DFT results

Q: What does r2SCAN ΔSCF on r2SCAN+rVV10 geometries give for a C atom (in a molecule with no bond to the surface; bonded to 2 H, C and Ga; one of 3 alike) of intact adsorbed GaEt3 on amorphous SiO2 with 4.1 Si-CH3 per nm² (coverage 0.69 per nm²) (remark: not checked against measurements; one small patch, and a learned potential made the glass)?
A: The core-level C 1s binding-energy shift (relative to C bonded to 2 H, C and Ga in gaseous GaEt3) is -1.37 eV, the initial-state part of the C 1s shift (relative to C bonded to 2 H, C and Ga in gaseous GaEt3) is -0.66 eV and the final-state (screening) part of the C 1s shift (relative to C bonded to 2 H, C and Ga in gaseous GaEt3) is -0.71 eV.

Q: What does r2SCAN + spin-orbit coupling + Boltzmann transport with a constant mean free path give for rock-salt ScAs [Fm-3m] (r2SCAN structure) (remark: the same calculation in r2SCAN missed its lab check; the mean Hall coefficient's sign depends on the scattering that is assumed)?
A: The initial slope dρ_H/dB of the ordinary Hall resistivity at 295 K (negative if electron-like) is -6.77 ×10⁻¹⁰ m³/C.

Task: estimate the CCSD(T)//ωB97X-D3(BJ) result for the reaction HfFCl3(g) → HfFCl2(g) + Cl(g) (remark: not checked against measurements).
Answer: D_0 5.22 eV

Task: estimate the LDA on PBEsol geometries result for aluminum atoms randomly occupying titanium lattice sites in tetragonal AlTi [#123] (c = 2.9/100 per lattice site, or 6% relative to Ti sites only).
Answer: N(EF) 0.80 states/(eV atom)

Q: What does r2SCAN+rVV10 give for atomic F adsorbed on hydroxylated α-Al2O3(1-102), with 4.1 terminal OH and 4.1 bridging OH per nm² (adsorbate loading of 0.82 per nm²) (remark: not checked against measurements; a bond of the surface opens)?
A: The binding energy to the surface (negative if bound) is -3.34 eV and the adsorption energy per half F2 molecule consumed, free F2 as reference is -2.48 eV.

Q: What does GGA-PBEsol give for HfO2 (polar orthorhombic Pca2₁) doped with Mn on 3.12% of the cation sublattice and charge-balanced by vacancies on 1.56% of O sites (fully relaxed at zero stress, one Hf31MnO63 special quasirandom structure, uniform switching path that exchanges the polar and spacer layers) (remark: not checked against measurements)?
A: The energy offset of the reversed-polarization state from the starting state, without dopant migration is 16.7 meV per formula unit and the Ps = ΔP/2 along the c axis is 51.6 μC/cm².

Task: estimate the r²SCAN result for an O atom (bonded to 3 In and 1 Ga; 2.77 Å from the defect) at an O vacancy holding one H (charge +1; as H on metal; the missing O was bonded to 2 Ga and 1 Zn; nearest metals Ga at 1.9 Å, Zn at 2.4 Å, Ga at 2.9 Å, Ga at 3.0 Å and In at 3.5 Å) in am-InGaZnO4 (remark: not checked against measurements; a learned potential made the glass; without the cell's charged background, about 0.2 eV higher per unit of positive charge; with the core hole its sign may differ).
Answer: initial-state chemical shift of the O 1s binding energy from its mean in the defect-free film -0.29 eV and initial-state O 1s core-level binding energy shift relative to the same atom in the defect-free structure -0.14 eV

Q: What does optB88-vdW//rev-vdW-DF2 give for the reaction CH3C(CH3)OH* → CH3C(CH3)O* + H* on Cu(111) (remark: the same calculation in rev-vdW-DF2 missed its lab check)?
A: The barrier height from the adsorbed reactant to the transition state is 0.44 eV.

Q: What does LAK on r2SCAN geometries give for InAs (space group F-43m) doped with 5.6×10²⁰ cm⁻³ Ge occupying 3.12% of the In sublattice (regular array of uncharged dopant atoms, r2SCAN+rVV10-optimized cell of the undoped host, spin-orbit effects omitted) (remark: the same calculation in HSE06 missed its lab check)?
A: The calculated ΔEg (undoped host, same electron density, jellium background) is -0.007 eV.

Q: What does ωB97M-V//ωB97X-D3(BJ) give for the gas-phase ion-pair formation e⁻ + SnMeI3 → SnMeI2⁺ + I⁻ + e⁻ (remark: not checked against measurements)?
A: The Eth (thermochemical, 0 K) is 6.84 eV.

Task: estimate the r2SCAN+rVV10 result for a single tin atom on free-standing graphene with a V2(555-777) defect (remark: this method missed its lab check).
Answer: E_sheet + E_free atom − E_sheet+atom at the most stable site 2.40 eV, relative energy of the permeation transition state (reference: isolated atom) 4.95 eV, lowest-energy-site energy with respect to bulk tin 0.99 eV, energy relative to bulk Sn at the transition state for passing through 8.34 eV, most favourable site energy, adatom on the perfect sheet taken as zero -1.94 eV and energy at the through-sheet saddle point with respect to an adatom on the defect-free sheet 5.41 eV

Q: What does ωB97X-D3(BJ) give for gaseous Zr(NH2)2 (name: diamidozirconium) (remark: a ground state's spin is unsure)?
A: The Zr partial atomic charge (Hirshfeld) is 0.36 e and the Hirshfeld charge per amido ligand is -0.18 e.

Q: What does rev-vdW-DF2//PBE0-D3(BJ) give for the gas-phase reaction AlH2(dmap) → AlH2 + dmap (dmap: 1-dimethylamino-2-propoxide) (remark: not checked against measurements)?
A: The reaction enthalpy at 298 K is 508.5 kJ/mol.

Task: estimate the PBE0-D3(BJ)//ωB97X-D3(BJ) result for gas-phase negative ion formation via e⁻ + TaO(NH2) → Ta(NH2) + O⁻ (remark: not checked against measurements).
Answer: Eth (thermochemical, 0 K) 6.54 eV

Task: estimate the scalar-relativistic LDA result for the Ar–As pair (neutral atoms, isolated) (lowest electronic state found, head-on collision, vs. center-of-mass energy) (remark: not checked against measurements).
Answer: distance of closest approach at 1000 eV 0.522 Å and distance of closest approach at 3000 eV 0.3487 Å

Task: estimate the rev-vdW-DF2 result for *Mo(NH3)F6 → *Mo(NH2)(HF)F5 on β-Mo2N(001) (Mo/N termination) (remark: this method puts whole depositions too far uphill).
Answer: reaction energy with each species adsorbed separately 0.83 eV

Q: What does CCSD(T)//ωB97X-D3(BJ) give for gas-phase negative ion formation via e⁻ + RhOBr → RhO + Br⁻ (remark: not checked against measurements; some of this molecule's thresholds have a large triples correction)?
A: The Eth (thermochemical, 0 K) is -0.44 eV.

Q: What does rev-vdW-DF2 on r2SCAN+rVV10 geometries give for the reaction Si-O + H2O → Si-OH + H-O of one molecule with one Si-O bond in methylated silica glass (SiCOH) with equal numbers of methyl groups and Si atoms (simulation cell Si22C22O33H66) (attack at the Si of one SiO3C1 unit, 1.63 Å bond taken as typical, leaving O shared by 2 Si with a bridging angle of 130°) (remark: barely checked against measurements; the glass is a bond-switching model; probably about 0.2 eV too low, to judge by coupled cluster on molecules)?
A: The ETS (vs. free gas + empty glass) is 1.19 eV and the activation energy relative to the molecule's lowest-energy state next to the bond is 1.57 eV.

Task: estimate the r²SCAN result for boron-doped wurtzite Al0.67Sc0.33N (8.33% of cation sites) ((0001)-oriented film at +2% biaxial strain, single Al28Sc16B4N48 special quasirandom structure) (remark: not checked against measurements).
Answer: piezoelectrically stiffened longitudinal sound velocity along the c axis 8.06 km s⁻¹

Q: What does ωB97M-V//ωB97X-D3(BJ) give for the gas-phase dissociation AlEt2 → AlEt + C2H5 (remark: not checked against measurements)?
A: The D_0 is 1.54 eV.

Q: What does r2SCAN-D4//ωB97X-D3(BJ) give for the gas-phase dissociative electron attachment e⁻ + Rh(allyl)(CO)3 → Rh(CO)3 + allyl⁻ (remark: not checked against measurements)?
A: The Eth (thermochemical, 0 K) is 1.86 eV.

Q: What does ωB97M-V//ωB97X-D3(BJ) give for the gas-phase dissociative ionization e⁻ + GaHFCl → GaHF⁺ + Cl + 2 e⁻ (remark: not checked against measurements)?
A: The Eth (thermochemical, 0 K) is 12.24 eV.

Q: What does optB88-vdW//rev-vdW-DF2 give for NH* + O* → OH* + N* on the Si-terminated IrSi(011) surface (b < a < c) (remark: the same calculation in rev-vdW-DF2 missed its lab check)?
A: The transition-state energy relative to the separately adsorbed reactants is 0.17 eV.

Task: estimate the r²SCAN result for orthorhombic Tl5La3 [#63] (structure optimized with r2SCAN, axes chosen so that c > a > b).
Answer: average carrier speed at the Fermi level 3.53 ×10⁵ m/s